formula & case & functional & remark & quadrupole coupling C_Q of ⁶⁷Zn [MHz] \\
\hline
non-crystalline In-Zn oxide of metal composition In:Zn = 1:3 & Zn atom (bonded to 5 O; 2.45 Å from the defect) at two interstitial H from a split H2 (charge 0; as one H on metal and a hydroxyl; the metals nearest to either H are Zn at 1.6 Å, Zn at 1.7 Å, Zn at 2.5 Å, Zn at 2.5 Å and In at 2.7 Å) & LAK on r2SCAN geometries & such values missed their lab check; a learned potential made the glass; includes a lasting rearrangement of the glass & 13.5 \\
non-crystalline In-Zn oxide of metal composition In:Zn = 1:2 & Zn atom (bonded to 4 O; 3.53 Å from the defect) at interstitial H (charge -1; as H on metal; nearest metals Zn at 1.8 Å, In at 2.0 Å, Zn at 2.8 Å, Zn at 3.0 Å and In at 3.0 Å) & LAK on r2SCAN geometries & such values missed their lab check; a learned potential made the glass; usually not the lowest form at this charge & -15.0 \\